## isolated neutral Ga–Xe atom pair, minimum-energy electronic state among those found
scalar-relativistic r2SCAN results
highest occupied orbital energy (2.2 Å apart): -2.75 eV
highest occupied orbital energy (2.4 Å apart): -2.80 eV
highest occupied orbital energy (2.6 Å apart): -2.86 eV
highest occupied orbital energy (2.8 Å apart): -2.92 eV
highest occupied orbital energy (3 Å apart): -2.98 eV
highest occupied orbital energy (3.25 Å apart): -3.04 eV

## interstitial O at the Σ3 (111)[1-10] symmetric tilt grain boundary in CsCl-type RuAl, areal solute density 1.62 atoms/nm²
r2SCAN results
remark: not checked against measurements
segregation energy from the same sort of site in bulk RuAl (negative if bound) (most stable site): -0.62 eV